Computed values

| Compound | Case | Functional | Remark | Principal value of A(⁶⁹Ga) closest to zero [MHz] | Gallium-69 hyperfine parameter along the principal axis of second-strongest coupling [MHz] | Largest-magnitude principal value of the ⁶⁹Ga hyperfine tensor [MHz] |
|---|---|---|---|---|---|---|
| wurtzite gallium mononitride | complex formed by a N vacancy defect and a Mn atom occupying a Ga lattice site, charge 0, spin 5/2, about Cs symmetry, nucleus: Ga with 4 N at 1.92 to 1.97 Å, 3.25 Å from the atom with the most spin, mean of 2 alike | HSE06 | the isotropic part lacks core polarization | 6.94 | 7.49 | 9.22 |